Calculated properties

1. La₂AsBi (R-3m), S replacing Bi (SBi), site fraction 1/7: r2SCAN (remark: doubtful: the average over energy may be far from the value at the Fermi level itself, and can even change the other way) density of states within about 0.4 eV of the Fermi level 0.171 states/eV per atom
2. CoZr₃Si₃ (C2/m), Mo replacing Zr (MoZr) (7-fold site), site fraction 1/18: HSE06 density of states within about 0.4 eV of the Fermi level 0.375 states/eV per atom
3. HfPd2 (I4/mmm): HSE06 density of states within about 0.4 eV of the Fermi level 0.437 states/eV per atom
4. RuCr₃V₄ (Pmmm), neutral O interstitial defect (Oᵢ), 32-atom host supercell: HSE06 density of states within about 0.4 eV of the Fermi level 0.446 states/eV per atom